Calculated properties

wurtzite AlN, phosphorus-for-nitrogen substitution (P_N), neutral charge state | GGA-PBEsol | P–Al distance to the 3 nearest Al neighbors 2.17 Å | stretching force constant between phosphorus and each of its 3 nearest aluminum atoms 13.9 eV/Å² | distance between P and its 4th closest Al neighbour 2.22 Å | k_stretch(P–Al) for the 4th nearest Al 10.9 eV/Å²